Simulation summary

With DFT-r2SCAN, we obtain for Fe2RhPt (Cmmm) an elastic constant (C11) of 368 GPa, an elastic constant (C12) of 185 GPa, an elastic constant (C13) of 80.7 GPa, an elastic constant (C22) of 299 GPa, an elastic constant (C23) of 193 GPa and an elastic constant (C33) of 360 GPa. Calculations on Ga<sub>2</sub>CoFe (P4/mmm) with DFT-r2SCAN yield an elastic constant (C11) of 261 GPa, an elastic constant (C12) of 90.3 GPa, an elastic constant (C13) of 112 GPa, an elastic constant (C33) of 191 GPa, an elastic constant (C44) of 82.4 GPa and an elastic constant (C66) of 99.1 GPa.